compound  case  theory  remark  E_ads of the molecule (negative = bound) [eV]
a-SiO₂ slab with 4.1 surface OH per nm²  Mo(CO)6 adsorbed on a full inhibitor layer of butyltrihydroxysilane (bound by Si(nBu)(OH)3 + H* → SiC4H11O2* + H2O; 2.8 per nm²), 1.45 nm² cell  ωB97M-V//r2SCAN+rVV10  not checked against measurements; one patch of a glass that a learned potential made; the slab has a lower form  -0.72
pristine W(110)  HfCl4 adsorbed on a full inhibitor layer of acetylacetone (enol) (bound by Hacac → C5H7O2* + ½ H2; 2.7 per nm²), less one molecule per cell,, 1.48 nm² cell  optB88-vdW//r2SCAN+rVV10  not checked against measurements  -2.60
pristine Ru(0001)  RuO4 adsorbed on a full inhibitor layer of HCOOH (bound by HCOOH → CHO2* + ½ H2; 7.6 per nm²), less one molecule per cell,, 1.57 nm² cell  rev-vdW-DF2//r2SCAN+rVV10  not checked against measurements; the inhibitors move aside, over an unknown barrier  -2.12
a-Si₃N₄ surface bearing 4.3 NH₂ groups and 4.3 NH groups per nm²  trichloro(cyclopentadienyl)hafnium adsorbed on a full inhibitor layer of acetic acid (bound by AcOH + NH2* → C2H3O2* + NH3; 4.3 per nm²), less one molecule per cell,, 1.16 nm² cell  r2SCAN+rVV10  not checked against measurements; one patch of a glass that a learned potential made; the slab has a lower form  -1.46
a-Al₂O₃ slab with 7.2 surface OH per nm²  tetrakis(dimethylamido)titanium adsorbed, 1.11 nm² cell  rev-vdW-DF2//r2SCAN+rVV10  not checked against measurements; one patch of a glass that a learned potential made; the slab has a lower form  -1.35
amorphous Ta2O5 with 4.7 OH per nm²  MoCl5 adsorbed on a full inhibitor layer of acetic acid (bound by AcOH + OH* → C2H3O2* + H2O; 3.9 per nm²), 1.27 nm² cell  r2SCAN+rVV10  not checked against measurements; one patch of a glass that a learned potential made; the slab has a lower form  -1.47